stannite copper cadmium tin selenide (space group I-42m), Mn_Cu, 25% Mn-doped by HISS (remark: doubtful: the moment doesn't fit the electron count, so bands are partly filled on this k-mesh) → computed largest spacing between adjacent energy levels near the Fermi level 0.825 eV, computed energy of the lowest unoccupied state relative to the highest occupied state 0.000 eV, total spin moment per cell 4.75 μB, maximum atom-resolved spin moment 4.581 μB; vs lab value: undoped Cu2CdSnSe4 (tetragonal, I-42m): band gap = 0.96 eV